{"formula": "LaRhGe", "sg": "C2/m", "case": "(010) face, film 8.8 angstroms in thickness", "xc": "TM", "work function Φ [eV]": 3.60}
{"formula": "NiCu7", "sg": "P2/m", "case": "neutral V_{Cu} defect (site 3 of 5), supercell size: 32 atoms, chemical potential limit: Ni-rich", "xc": "r2SCAN+rVV10", "formation enthalpy [eV]": 1.58}